DFT results

PBEsol run on trigonal Ga4P3Sb (space group P3m1, trigonal), neutral P_i defect, periodic cell with 32 atoms finished: calculated gap between filled and empty levels = 0.000 eV
LDA run on B20 RuGe (space group P213), Be substituting for Ru, 6.25% Be finished: calculated gap between filled and empty levels = 0.024 eV
LDA run on CdI2-type tin diselenide, P_Sn defect, 1 out of 9 finished: calculated gap between filled and empty levels = 0.000 eV
HSE06 run on monoclinic Sr2MnZnO2S2 (space group Cm, monoclinic), Ga_Zn defect, 1 out of 4 finished: calculated gap between filled and empty levels = 0.000 eV
DD-r2SCANH run on trigonal KCdBiCl6 (space group P312, trigonal), neutral Vac_Cl defect, periodic cell with 27 atoms finished: calculated gap between filled and empty levels = 3.690 eV, net spin moment of the cell = 1 μB, largest spin moment on one atom = 0.452 μB
Hartree-Fock run on monoclinic Ca7CuPt2O12 (space group C2, monoclinic), Ir_Pt defect, 1 out of 4 finished: calculated gap between filled and empty levels = 11.45 eV
r2SCAN+D3(BJ) run on hexagonal Ga4TeSe3 (space group P6_3mc, hexagonal), Ge_Ga defect (site 1 of 4), 12.5% Ge-doped finished: calculated gap between filled and empty levels = 0.000 eV
vdW-DF3-opt1 run on monoclinic In7AlP4As4 (space group Cm, monoclinic), Sb_P defect (site 2 of 4), 1 out of 12 finished: calculated gap between filled and empty levels = 0.000 eV